Crystal	Symmetry	Method	Remark	Result
Sr/GaAs(110) contact	-	r2SCAN with HSE06 band edges	this method failed a lab check: a barrier's change between two contacts on one III–V crystal; this method failed a lab check: a barrier's change between two nitrides or other such compounds on Si or Ge	Schottky barrier Φ_n 0.437 eV; Schottky barrier Φ_p 0.788 eV
cubic Laves phase YPt2(100)/cubic ZrC(100) interface	-	r2SCAN+rVV10	-	separation work 2.61 J m⁻²; shortest distance across the interface 2.09 Å; Φ(YPt2) − Φ(ZrC) 0.519 eV
vertical Cu2WS4/WSTe heterostructure of monolayers	-	r2SCAN+rVV10	-	E_b 14.9 meV Å⁻²; van der Waals gap 3.50 Å; interface dipole 0.102 eV
Cd4OS3	Pmn2_1, orthorhombic	r²SCAN	-	net spin moment 0.00 μ_B/atom
trigonal MgCl2(0001)/antifluorite Be2C(111) interface	-	r2SCAN+rVV10	-	separation work 0.247 J m⁻²; shortest distance across the interface 3.06 Å; interface dipole -0.323 eV
β-gallia-type Al2O3(100)/TiN(001) interface	-	r2SCAN+rVV10	this method failed a lab check: a work of adhesion's change between two substrates	ideal work of separation (W_sep) 0.500 J m⁻²; interfacial work of adhesion (bounded above by 2γ of the metal) 0.504 J m⁻²; wetting angle 136 °
film of palmierite-type Ba3V2O8(0001) on cubic Si(111)	-	r2SCAN+rVV10 with HSE06 band edges	-	valence band offset ΔE_v (positive if lower in Si) -1.17 eV; conduction band offset ΔE_c (positive if lower in Si) 3.06 eV
tetragonal FePt(100)/monoclinic LaTaO4(001) interface	-	r2SCAN+rVV10 with HSE06 band edges	this method failed a lab check: a barrier's change between two metals on one substrate	Schottky barrier Φ_n 0.529 eV; Schottky barrier Φ_p 4.47 eV
cubic TiN(100)/rhombohedral CaMgC2O6(21-34) interface	-	r2SCAN+rVV10	this method failed a lab check: work of separation	separation work 0.952 J m⁻²
TiSi2(010) (Cmcm)/hexagonal CdS(11-20) interface	-	r2SCAN+rVV10	this method failed a lab check: work of separation	separation work 1.54 J m⁻²
CaI2	P-3m1, trigonal	r2SCAN+rVV10	-	shear modulus μ 8 GPa; Young's modulus 20 GPa
film of monoclinic GdNbO4(22-1) on orthorhombic CsO(010), coincidence cell 3	-	r2SCAN+rVV10 with HSE06 band edges	4f levels left out	valence band offset ΔE_v (positive if lower in CsO) -1.99 eV; conduction band offset ΔE_c (positive if lower in CsO) -0.0330 eV